With LAK + Boltzmann transport with a constant relaxation time, we obtain for PdMg3 [P6_3/mmc] (after r2SCAN structural relaxation) (remark: the same calculation in r2SCAN missed its lab check on Hall coefficients for a constant mean free path; a component's sign depends on the scattering that is assumed) an ordinary low-field Hall coefficient RH for B ∥ a at 295 K (negative for electrons) of 0.156 ×10⁻¹⁰ m³/C, a low-field ordinary Hall coefficient RH at 295 K for B ∥ c of 1.03 ×10⁻¹⁰ m³/C and an ordinary ⟨RH⟩ (295 K, B → 0, orientation average) of 0.448 ×10⁻¹⁰ m³/C.
With HSE06 + Boltzmann transport with a constant relaxation time, we obtain for BaMg2Si2 [I4/mmm] (r2SCAN structure) (remark: the same calculation in r2SCAN missed its lab check on Hall coefficients for a constant mean free path) an ordinary low-field Hall coefficient RH for B ∥ a at 295 K (negative for electrons) of 39.3 ×10⁻¹⁰ m³/C, a low-field ordinary Hall coefficient RH at 295 K for B ∥ c of -6.99 ×10⁻¹⁰ m³/C and an ordinary ⟨RH⟩ (295 K, B → 0, orientation average) of 23.9 ×10⁻¹⁰ m³/C.
With r2SCAN with spin–orbit coupling + Boltzmann transport with a constant mean free path, we obtain for Bi3In5 [I4/mcm] (after r2SCAN structural relaxation) (remark: the same calculation in r2SCAN missed its lab check; without dispersion, so weakly bound layers or chains may lie too far apart; a component's sign depends on the scattering that is assumed; may not be converged) an ordinary low-field Hall coefficient RH for B ∥ a at 295 K (negative for electrons) of -17.0 ×10⁻¹⁰ m³/C, a low-field ordinary Hall coefficient RH at 295 K for B ∥ c of 1.50 ×10⁻¹⁰ m³/C and an ordinary ⟨RH⟩ (295 K, B → 0, orientation average) of -10.8 ×10⁻¹⁰ m³/C.
With PBEsol + Boltzmann transport with a constant relaxation time, we obtain for AlIr5Mg2B2 [P4/mbm] (after r2SCAN structural relaxation) (remark: the same calculation in r2SCAN missed its lab check on Hall coefficients for a constant mean free path; a component's sign depends on the scattering that is assumed; so anisotropic that a polycrystal's value can lie far from the mean) an ordinary low-field Hall coefficient RH for B ∥ a at 295 K (negative for electrons) of 1.96 ×10⁻¹⁰ m³/C, a low-field ordinary Hall coefficient RH at 295 K for B ∥ c of 0.007 ×10⁻¹⁰ m³/C and an ordinary ⟨RH⟩ (295 K, B → 0, orientation average) of 1.31 ×10⁻¹⁰ m³/C.
Calculations on CsCl-type CuSc with PBEsol + Boltzmann transport with electron-phonon scattering (remark: the same calculation in r2SCAN missed its lab check on Hall coefficients for a constant mean free path) yield an ordinary RH at 295 K (low-field limit, negative if electron-like) of 0.437 ×10⁻¹⁰ m³/C and a phonon-limited μH(295 K) of 2.1 cm²/Vs.
With r2SCAN + Boltzmann transport with a constant relaxation time, we obtain for TiCu4 [Pnma] (r2SCAN structure, axes b < a < c) (remark: this method missed its lab check on Hall coefficients for a constant mean free path; a component's sign depends on the scattering that is assumed) an ordinary low-field Hall coefficient RH for B ∥ a at 295 K (negative for electrons) of -4.69 ×10⁻¹⁰ m³/C, an ordinary low-field Hall coefficient RH for B ∥ b at 295 K (negative for electrons) of -1.78 ×10⁻¹⁰ m³/C, a low-field ordinary Hall coefficient RH at 295 K for B ∥ c of -2.18 ×10⁻¹⁰ m³/C and an ordinary ⟨RH⟩ (295 K, B → 0, orientation average) of -2.88 ×10⁻¹⁰ m³/C.
With r2SCAN with spin–orbit coupling + Boltzmann transport with a constant mean free path, we obtain for Li2CuSn [F-43m] (r2SCAN structure) (remark: the same calculation in r2SCAN missed its lab check) an ordinary RH at 295 K (low-field limit, negative if electron-like) of 2.19 ×10⁻¹⁰ m³/C.
Calculations on HfOsGe [P-62m] (r2SCAN structure) with r2SCAN + Boltzmann transport with a constant relaxation time (remark: this method missed its lab check on Hall coefficients for a constant mean free path; a component's sign depends on the scattering that is assumed; so anisotropic that a polycrystal's value can lie far from the mean) yield an ordinary low-field Hall coefficient RH for B ∥ a at 295 K (negative for electrons) of 0.888 ×10⁻¹⁰ m³/C, a low-field ordinary Hall coefficient RH at 295 K for B ∥ c of -18.7 ×10⁻¹⁰ m³/C and an ordinary ⟨RH⟩ (295 K, B → 0, orientation average) of -5.63 ×10⁻¹⁰ m³/C.
With HSE06 + Boltzmann transport with a constant relaxation time, we obtain for Nb2CP [P6_3/mmc] (after r2SCAN structural relaxation) (remark: the same calculation in r2SCAN missed its lab check on Hall coefficients for a constant mean free path) an ordinary low-field Hall coefficient RH for B ∥ a at 295 K (negative for electrons) of -2.58 ×10⁻¹⁰ m³/C, a low-field ordinary Hall coefficient RH at 295 K for B ∥ c of -1.42 ×10⁻¹⁰ m³/C and an ordinary ⟨RH⟩ (295 K, B → 0, orientation average) of -2.19 ×10⁻¹⁰ m³/C.
With PBEsol + Boltzmann transport with a constant relaxation time, we obtain for InAu2Lu2 [P4/mbm] (after r2SCAN structural relaxation) (remark: the same calculation in r2SCAN missed its lab check on Hall coefficients for a constant mean free path; so anisotropic that a polycrystal's value can lie far from the mean) an ordinary low-field Hall coefficient RH for B ∥ a at 295 K (negative for electrons) of 1.15 ×10⁻¹⁰ m³/C, a low-field ordinary Hall coefficient RH at 295 K for B ∥ c of -0.608 ×10⁻¹⁰ m³/C and an ordinary ⟨RH⟩ (295 K, B → 0, orientation average) of 0.565 ×10⁻¹⁰ m³/C.
Calculations on Rh2LiSi2 [P4/mbm] (after r2SCAN structural relaxation) with r2SCAN + Boltzmann transport with a constant mean free path (remark: this method missed its lab check; the mean Hall coefficient's sign depends on the scattering that is assumed; the bands' parts of the mean Hall coefficient nearly cancel, so unequal scattering could change even its sign) yield an ordinary low-field Hall coefficient RH for B ∥ a at 295 K (negative for electrons) of 1.82 ×10⁻¹⁰ m³/C, a low-field ordinary Hall coefficient RH at 295 K for B ∥ c of -3.08 ×10⁻¹⁰ m³/C and an ordinary ⟨RH⟩ (295 K, B → 0, orientation average) of 0.185 ×10⁻¹⁰ m³/C.
Calculations on In4Rb [I4/mmm] (after r2SCAN structural relaxation) with r2SCAN with spin–orbit coupling + Boltzmann transport with a constant mean free path (remark: the same calculation in r2SCAN missed its lab check; a component's sign depends on the scattering that is assumed; so anisotropic that a polycrystal's value can lie far from the mean) yield an ordinary low-field Hall coefficient RH for B ∥ a at 295 K (negative for electrons) of 2.69 ×10⁻¹⁰ m³/C, a low-field ordinary Hall coefficient RH at 295 K for B ∥ c of 3.11 ×10⁻¹⁰ m³/C and an ordinary ⟨RH⟩ (295 K, B → 0, orientation average) of 2.83 ×10⁻¹⁰ m³/C.
Calculations on Lu3Ru2Ge3 [Cmcm] (r2SCAN structure, axes a < b < c) with LAK + Boltzmann transport with a constant relaxation time (remark: the same calculation in r2SCAN missed its lab check on Hall coefficients for a constant mean free path; so anisotropic that a polycrystal's value can lie far from the mean) yield an ordinary low-field Hall coefficient RH for B ∥ a at 295 K (negative for electrons) of 9.86 ×10⁻¹⁰ m³/C, an ordinary low-field Hall coefficient RH for B ∥ b at 295 K (negative for electrons) of 10.5 ×10⁻¹⁰ m³/C, a low-field ordinary Hall coefficient RH at 295 K for B ∥ c of 8.95 ×10⁻¹⁰ m³/C and an ordinary ⟨RH⟩ (295 K, B → 0, orientation average) of 9.76 ×10⁻¹⁰ m³/C.
Calculations on β-AgMgSb (after r2SCAN structural relaxation) with LAK + Boltzmann transport with a constant mean free path (remark: the same calculation in r2SCAN missed its lab check) yield an ordinary low-field Hall coefficient RH for B ∥ a at 295 K (negative for electrons) of 9.69 ×10⁻¹⁰ m³/C, a low-field ordinary Hall coefficient RH at 295 K for B ∥ c of 4.88 ×10⁻¹⁰ m³/C and an ordinary ⟨RH⟩ (295 K, B → 0, orientation average) of 8.09 ×10⁻¹⁰ m³/C.
With r2SCAN with spin–orbit coupling + Boltzmann transport with a constant mean free path, we obtain for Mo3TlTe3 [P6_3/m] (after r2SCAN structural relaxation) (remark: the same calculation in r2SCAN missed its lab check; without dispersion, so weakly bound layers or chains may lie too far apart; its Fermi surface is small, so slight doping could change this greatly; a component's sign depends on the scattering that is assumed; so anisotropic that a polycrystal's value can lie far from the mean; numerically unsure, as it hardly conducts in one direction) an ordinary low-field Hall coefficient RH for B ∥ a at 295 K (negative for electrons) of -165 ×10⁻¹⁰ m³/C, a low-field ordinary Hall coefficient RH at 295 K for B ∥ c of -834 ×10⁻¹⁰ m³/C and an ordinary ⟨RH⟩ (295 K, B → 0, orientation average) of -388 ×10⁻¹⁰ m³/C.
Calculations on In2Sr [P6_3/mmc] (after r2SCAN structural relaxation) with HSE06 + Boltzmann transport with a constant relaxation time (remark: the same calculation in r2SCAN missed its lab check on Hall coefficients for a constant mean free path; the mean Hall coefficient's sign depends on the scattering that is assumed; may not be converged; so anisotropic that a polycrystal's value can lie far from the mean) yield an ordinary low-field Hall coefficient RH for B ∥ a at 295 K (negative for electrons) of 86.2 ×10⁻¹⁰ m³/C, a low-field ordinary Hall coefficient RH at 295 K for B ∥ c of 6.63 ×10⁻¹⁰ m³/C and an ordinary ⟨RH⟩ (295 K, B → 0, orientation average) of 59.7 ×10⁻¹⁰ m³/C.